Computed values

## rhombohedral K6NbVSe8 (R3)
PET-MAD-S 1.6 (machine-learned potential) results
bulk elastic modulus: 18 GPa